Computed values

Within AM05, Sc$_4$Au$_4$SnGe$_3$ (scandium gold tin germanide) [P-43m] (remark: doubtful: it includes the strain energy of another functional's geometry) is found to have a ScAuSn–ScAuGe mixing energy (F-43m endmembers as reference) of 10.69 meV per atom.